Q: What does r2SCAN+rVV10 give for Tl2PbZrS4 in C2/c?
A: The mean vibrational wavenumber of the Tl sublattice is 45 cm⁻¹, the mean vibrational wavenumber of the Pb sublattice is 62 cm⁻¹, the mean vibrational wavenumber of the Zr sublattice is 147 cm⁻¹ and the mean vibrational wavenumber of the S sublattice is 205 cm⁻¹.

Q: What does DFT (r2SCAN) give for Ba2BiSbO6 in R-3?
A: The mean vibrational wavenumber of the Ba sublattice is 94 cm⁻¹, the mean vibrational wavenumber of the Bi sublattice is 111 cm⁻¹, the mean vibrational wavenumber of the Sb sublattice is 238 cm⁻¹ and the mean vibrational wavenumber of the O sublattice is 339 cm⁻¹.

Task: estimate the r2SCAN+rVV10 result for indium monotelluride in No. 166.
Answer: mean vibrational wavenumber of the In sublattice 113 cm⁻¹ and mean vibrational wavenumber of the Te sublattice 100 cm⁻¹

Q: What does r2SCAN+U give for CoO₆PdY₂ in No. 14?
A: The mean vibrational wavenumber of the Y sublattice is 177 cm⁻¹, the mean vibrational wavenumber of the Co sublattice is 226 cm⁻¹, the mean vibrational wavenumber of the Pd sublattice is 262 cm⁻¹ and the mean vibrational wavenumber of the O sublattice is 420 cm⁻¹.

Q: What does DFT (r2SCAN) give for β-barium metaphosphate?
A: The mean vibrational wavenumber of the Ba sublattice is 90 cm⁻¹, the mean vibrational wavenumber of the P sublattice is 632 cm⁻¹ and the mean vibrational wavenumber of the O sublattice is 517 cm⁻¹.

Q: What does DFT (r2SCAN) give for FGeO₄P in No. 62?
A: The mean vibrational wavenumber of the Ge sublattice is 293 cm⁻¹, the mean vibrational wavenumber of the P sublattice is 664 cm⁻¹, the mean vibrational wavenumber of the O sublattice is 548 cm⁻¹ and the mean vibrational wavenumber of the F sublattice is 339 cm⁻¹.

Task: estimate the r2SCAN+U+rVV10 result for cesium nickel chloride in No. 194.
Answer: mean vibrational wavenumber of the Cs sublattice 57 cm⁻¹, mean vibrational wavenumber of the Ni sublattice 171 cm⁻¹ and mean vibrational wavenumber of the Cl sublattice 172 cm⁻¹

Q: What does r2SCAN+rVV10 give for NdRbS₂ in No. 166?
A: The mean vibrational wavenumber of the Rb sublattice is 83 cm⁻¹, the mean vibrational wavenumber of the Nd sublattice is 110 cm⁻¹ and the mean vibrational wavenumber of the S sublattice is 209 cm⁻¹.

Q: What does DFT (r2SCAN) give for Mg₃Ni₂₀P₆ in No. 225?
A: The ⟨ωph⟩ is 235 cm⁻¹, the Debye characteristic temperature from the first moment of the phonon spectrum is 451 K, the maximum phonon gap is 89 cm⁻¹, the vibrational zero-point energy is 43.7 meV/atom and the gravimetric heat capacity at constant volume (298 K) is 0.447 J/(g K).

Q: What does r2SCAN+U give for FeIr₂O₁₂Sr₆ in No. 12?
A: The ⟨ωph⟩ is 283 cm⁻¹, the Debye characteristic temperature from the first moment of the phonon spectrum is 542 K, the maximum phonon gap is 30 cm⁻¹, the vibrational zero-point energy is 52.6 meV/atom and the gravimetric heat capacity at constant volume (298 K) is 0.378 J/(g K).

Q: What does DFT (r2SCAN) give for Ca2AlF8 in C2/m?
A: The mean vibrational wavenumber of the Ca sublattice is 218 cm⁻¹, the mean vibrational wavenumber of the Al sublattice is 431 cm⁻¹ and the mean vibrational wavenumber of the F sublattice is 288 cm⁻¹.

Task: estimate the DFT (r2SCAN) result for AsBa₂O₆Sc in No. 225.
Answer: mean vibrational wavenumber of the Ba sublattice 127 cm⁻¹, mean vibrational wavenumber of the Sc sublattice 262 cm⁻¹, mean vibrational wavenumber of the As sublattice 292 cm⁻¹ and mean vibrational wavenumber of the O sublattice 407 cm⁻¹

Q: What does DFT (r2SCAN) give for BiCaCuS₃ in No. 11?
A: The mean vibrational wavenumber of the Ca sublattice is 147 cm⁻¹, the mean vibrational wavenumber of the Bi sublattice is 76 cm⁻¹, the mean vibrational wavenumber of the Cu sublattice is 101 cm⁻¹ and the mean vibrational wavenumber of the S sublattice is 204 cm⁻¹.

Task: estimate the DFT (r2SCAN) result for AlRu₂Y₂ in No. 71.
Answer: mean vibrational wavenumber of the Y sublattice 128 cm⁻¹, mean vibrational wavenumber of the Ru sublattice 115 cm⁻¹ and mean vibrational wavenumber of the Al sublattice 260 cm⁻¹

Q: What does DFT (r2SCAN) give for BBO in No. 167?
A: The mean vibrational wavenumber of the Ba sublattice is 97 cm⁻¹, the mean vibrational wavenumber of the B sublattice is 907 cm⁻¹ and the mean vibrational wavenumber of the O sublattice is 506 cm⁻¹.

Q: What does DFT (r2SCAN) give for terbium nitride in No. 225?
A: The mean vibrational wavenumber of the Tb sublattice is 137 cm⁻¹ and the mean vibrational wavenumber of the N sublattice is 397 cm⁻¹.

Task: estimate the DFT (r2SCAN) result for CuSe₇SiY₃ in No. 173.
Answer: mean vibrational wavenumber of the Y sublattice 125 cm⁻¹, mean vibrational wavenumber of the Cu sublattice 138 cm⁻¹, mean vibrational wavenumber of the Si sublattice 370 cm⁻¹ and mean vibrational wavenumber of the Se sublattice 148 cm⁻¹

Q: What does DFT (r2SCAN) give for KNa2BN2 in I4/mmm?
A: The mean vibrational wavenumber of the K sublattice is 109 cm⁻¹, the mean vibrational wavenumber of the Na sublattice is 207 cm⁻¹, the mean vibrational wavenumber of the B sublattice is 773 cm⁻¹ and the mean vibrational wavenumber of the N sublattice is 464 cm⁻¹.

Task: estimate the DFT (r2SCAN) result for BaAlF6 in R-3m.
Answer: ⟨ωph⟩ 253 cm⁻¹, Debye characteristic temperature from the first moment of the phonon spectrum 485 K, maximum phonon gap 125 cm⁻¹, vibrational zero-point energy 47.0 meV/atom and gravimetric heat capacity at constant volume (298 K) 0.616 J/(g K)

Task: estimate the r2SCAN+U result for CoMn₄O₈ in No. 12.
Answer: mean vibrational wavenumber of the Co sublattice 334 cm⁻¹, mean vibrational wavenumber of the Mn sublattice 285 cm⁻¹ and mean vibrational wavenumber of the O sublattice 472 cm⁻¹

Task: estimate the r2SCAN+rVV10 result for TiSnO3 in P21/m.
Answer: mean vibrational wavenumber of the Ti sublattice 349 cm⁻¹, mean vibrational wavenumber of the Sn sublattice 115 cm⁻¹ and mean vibrational wavenumber of the O sublattice 407 cm⁻¹

Q: What does r2SCAN+rVV10 give for SrCuInTe3 in P21/m?
A: The mean vibrational wavenumber of the Sr sublattice is 97 cm⁻¹, the mean vibrational wavenumber of the Cu sublattice is 116 cm⁻¹, the mean vibrational wavenumber of the In sublattice is 96 cm⁻¹ and the mean vibrational wavenumber of the Te sublattice is 96 cm⁻¹.

Q: What does r2SCAN+U give for Ba₂Cl₂CoO₆Se₂ in No. 58?
A: The mean vibrational wavenumber of the Ba sublattice is 90 cm⁻¹, the mean vibrational wavenumber of the Co sublattice is 187 cm⁻¹, the mean vibrational wavenumber of the Se sublattice is 254 cm⁻¹, the mean vibrational wavenumber of the Cl sublattice is 146 cm⁻¹ and the mean vibrational wavenumber of the O sublattice is 416 cm⁻¹.

Q: What does r2SCAN+U give for CoPtO2 in R-3m?
A: The mean vibrational wavenumber of the Co sublattice is 367 cm⁻¹, the mean vibrational wavenumber of the Pt sublattice is 147 cm⁻¹ and the mean vibrational wavenumber of the O sublattice is 603 cm⁻¹.